| Formula | Space group | Functional | Bulk modulus B [GPa] | observed |
|---|---|---|---|---|
| Ti | Fm-3m | GGA-PBE | 109 | Ti (phase not stated): bulk modulus 109.4 GPa (100 K, isothermal) |